DFT results

[DFT (PBE)] VOF (space group P42/m): crystallographic density Dx = 4.27 g cm⁻³, signed distance to the hull of all other phases (positive above) = -1 meV per atom, crystal binding energy relative to isolated atoms = 5.76 eV per atom, electronic density of states at the Fermi level N(EF) = 0.39 per eV per atom [expt.: VOF (rutile, P42/mnm): density = 4.41 g/cm³ (X-ray density, X-ray cell)]
[r2SCAN meta-GGA] Sr2MnSiF2 (space group P63/mmc): crystallographic density Dx = 3.92 g cm⁻³, crystal binding energy relative to isolated atoms = 4.41 eV per atom